First-principles data

## PuTlSe₂ [R-3m]
r²SCAN+rVV10 results
energy above hull: 0.0 meV/atom
cohesive energy: 4.26 eV/atom
density: 8.42 g/cm³
formation energy with spin-orbit coupling: -1.340 eV/atom

## ReCs₂Cl₅F [I4mm]
r²SCAN+rVV10 results
electron mass (in the ab plane): 23 m_e

## HgSbI₃ [R-3]
r²SCAN+rVV10 results
mean Bader charge (Hg): 0.00 e
mean Bader charge (Sb): 1.03 e
mean Bader charge (I): -0.34 e

## RhRuNiCr [Pmmm]
r²SCAN results
log moment slope with log volume: 2.27
hydrostatic bulk modulus: 192 GPa

## Rb2CeSnS4 [P2/m]
r²SCAN+rVV10 results
band centre from the valence band top (filled shells, Sn 5s): -5.07 eV
electrons per atom (filled shells, Sn 5p): 1.6
electrons per atom (filled shells, S 3p): 4.8
band centre from the valence band top (filled shells, S 3p): -2.45 eV

## Ni₅MnP [P4/mmm]
r²SCAN results
site moments (Mn): 3.68 μB

## Tl₃K₂RbCl₆ [C2/m]
r²SCAN+rVV10 results
hole mass (at 8° from c): 3.5 m_e
hole mass (along b): 3.9 m_e
hole mass (at 8° from the normal to the bc plane): 13 m_e

## C4H14N2O10Te2V2 [P-1]
r²SCAN+U+rVV10 results
electron mass (at 15° from a): 2.4 m_e
electron mass (at 14° from the normal to the ab plane): 15 m_e
electron mass (at 24° from [1−10]): 16 m_e

## Rh₃YSi₂ [P6/mmm]
r²SCAN results
interband ε2 (0.5 eV): 36
interband ε2 (0.75 eV): 39
interband ε2 (1 eV): 35
interband ε2 (1.25 eV): 22
interband ε2 (1.5 eV): 18
interband ε2 (2 eV): 18

## Ti₂Ge [P4/nmm]
r²SCAN results
states at the Fermi level per eV per atom of its element (Ti 3d): 0.90
states at the Fermi level per eV per atom of its element (Ge 4s): 0.003
states at the Fermi level per eV per atom of its element (Ge 4p): 0.082

## In₃Tl₂NaI₆ [C2/m]
r²SCAN+rVV10 results
nearest neighbours (Na–I): 3.03 Å
nearest neighbours (In–I): 3.33 Å
nearest neighbours (Tl–I): 3.40 Å

## EuNa₄Ge₂Te₆ [C2]
HSE results
computed band gap: 1.6 eV

## Ir₂Sc₄Si [R-3m]
r²SCAN results
colour CIELAB (L*): 74
colour CIELAB (a*): -2
colour CIELAB (b*): 6
colour CIELAB (C*): 7

## In₅ZnRh₆ [Cmmm]
r²SCAN results
plasma frequency: 4.65 eV
rms Fermi velocity: 8.06 ×10⁵ m/s
resistivity times mean free path: 20.5 ×10⁻¹⁶ Ω m²
lowest plasma frequency: 4.57 eV
highest plasma frequency: 4.79 eV
resistivity times mean free path along best axis: 18.7 ×10⁻¹⁶ Ω m²

## La3Ni2Zn2 [C2/m]
r²SCAN results
resistivity times mean free path along worst axis: 21.6 ×10⁻¹⁶ Ω m²

## In₃Tl₆Br₁₄ [P3]
HSE results
sizes of the largest moments within atomic spheres (In): 0.33 μB

## Cu₃Zr₄ [I4/mmm]
r²SCAN results
states at the Fermi level: 0.65 per eV per atom

## Mn2Pd8P [Immm]
r²SCAN results
nearest neighbours (Pd–P): 2.27 Å
nearest neighbours (Mn–Pd): 2.71 Å
nearest neighbours (Pd–Pd): 2.71 Å

## Ag₃BrCl₂ [Cc]
r²SCAN+rVV10 results
energy above hull: 29 meV/atom
cohesive energy: 2.83 eV/atom
density: 5.73 g/cm³

## La2Pt3AuAl4 [P-4m2]
r²SCAN results
permittivity at 633 nm (ε1): -8.3
permittivity at 633 nm (ε2): 13

## InZn₃Ag₄ [Immm]
r²SCAN results
interband ε2 (3 eV): 7.4
interband ε2 (5 eV): 2.9

## UCe₃Rb₄Se₈ [R-3m]
r²SCAN+rVV10 results
electron mass (in the ab plane): 9.6 m_e
electron mass (along c): 6.3 m_e

## Pa₂CuLiSe₆ [P1]
r²SCAN+rVV10 results
volume: 26 Å³ per atom

## TaBiS₄ [C2/m]
r²SCAN+rVV10 results
shear modulus: 24.8 GPa
Young's modulus: 60.4 GPa
Poisson ratio: 0.22
density: 6.09 g/cm³
hydrostatic bulk modulus: 26.7 GPa
universal anisotropy index: 5.0

## FeCdLi₂F₆ [P1]
r²SCAN+U results
energy of formation: -2.7 eV per atom

## La3IrSn [Pnma], 193Ir Mössbauer spectrum
r²SCAN results
isomer shift against Ir metal (Ir): 3.47 mm/s

## La2Pd4GaSn3 [P-4m2]
r²SCAN results
plasma frequency: 4.25 eV
rms Fermi velocity: 5.05 ×10⁵ m/s
resistivity times mean free path: 14.9 ×10⁻¹⁶ Ω m²
lowest plasma frequency: 3.27 eV
highest plasma frequency: 4.67 eV
resistivity times mean free path along best axis: 12.3 ×10⁻¹⁶ Ω m²

## Sc2MnGeSi [C2/m]
r²SCAN results
field gradient Vzz (Mn): -1.82 ×10²¹ V/m²
field gradient's asymmetry (Mn): 0.89
quadrupole coupling size (Mn): 14.5 MHz
highest NQR line (Mn): 3.90 MHz
field gradient Vzz (Ge): 10.1 ×10²¹ V/m²
field gradient's asymmetry (Ge): 0.30

## GaMn₃ [P4mm]
r²SCAN results
resistivity times mean free path along worst axis: 20.8 ×10⁻¹⁶ Ω m²

## NpBa₂Tl₃S₆ [C2/m]
HSE results
computed least direct gap: 1.52 eV

## AuYSrSi₃ [Fmmm]
r²SCAN results
states at the Fermi level per eV per atom of its element (Sr 4d): 0.43
states at the Fermi level per eV per atom of its element (Y 4d): 0.96
states at the Fermi level per eV per atom of its element (Au 5d): 0.083
states at the Fermi level per eV per atom of its element (Si 3p): 0.16

## Sn₄Cu₃PtLa₂ [P-4m2]
r²SCAN results
states at the Fermi level per eV per atom of its element (La 5d): 0.60
states at the Fermi level per eV per atom of its element (La 4f): 0.10
states at the Fermi level per eV per atom of its element (Pt 5d): 0.33
states at the Fermi level per eV per atom of its element (Cu 3d): 0.11
states at the Fermi level per eV per atom of its element (Sn 5s): 0.059
states at the Fermi level per eV per atom of its element (Sn 5p): 0.36